Simulation summary

We ran DFT (LDA) on rock-salt NaI and found that its G$_{VRH}$ is 10.71 GPa, its Young's modulus (Voigt–Reuss–Hill average) is 27.45 GPa, its elastic tensor component C$_{11}$ is 44.78 GPa, its elastic tensor component C$_{12}$ is 8.99 GPa, its elastic tensor component C$_{44}$ is 7.50 GPa and its Poisson's ratio from the Hill-averaged bulk and shear moduli is 0.281. Experimentally, it has a shear modulus of 8.5 GPa (cubic, 293 K, polycrystal average from single-crystal data), a Young's modulus of 22 GPa, a C11 of 29.31 GPa (single crystal, 293 K, ultrasonic), a C12 of 9.12 GPa (cubic, single crystal), a C44 of 7.36 GPa (cubic, single crystal, 298 K) and a Poisson's ratio of 0.28.